First-principles data

We ran r²SCAN on the (100) surface of BaPdInSn2 [I4mm] (4.8 Å film) and found that its surface energy σ is 0.67 J/m2. We ran HSE06 on the (11-20) surface of La2PdNiSb2 [P-6m2] (6.7 Å film) (remark: doubtful: it includes the strain energy of another functional's geometry) and found that its surface energy σ is 1.12 J/m2.